Calculated properties

| Compound | Symmetry | Case | Functional | Result |
|---|---|---|---|---|
| In7AlAs8 | F-43m | start: r²SCAN | GW (G0W0 from r2SCAN) | theoretical band gap E_g 0.69 eV |
| HgCd2Se2S | Imm2 | - | HSE | theoretical smallest direct band-gap energy E_g,dir 1.09 eV; theoretical band gap including spin-orbit coupling 1.01 eV |
| LiPdIn2 | Fm-3m | - | r²SCAN | ρ 8.10 g/cc; signed distance to the hull of all other phases (positive above) 7 meV atom⁻¹; atomisation energy per atom 3.13 eV/atom; DOS at E_F 0.25 per eV per atom |
| Li2ZnSnTe4 | I-42m | - | r²SCAN | E_f -0.66 eV/atom |
| Ni3Pt4Ga | I4/mmm | (112) face | LDA | work function 5.29 eV |
| Li2PtSb | F-43m | - | r2SCAN+rVV10 | E_f -0.71 eV/atom |
| LaAl3Ge3 | R-3 | - | HSE | theoretical band gap E_g 0.00 eV |
| thallium(I) arsenate (Tl3AsO4) | P6_3 | - | r2SCAN+rVV10 | volume per atom 19.7 Å³/atom |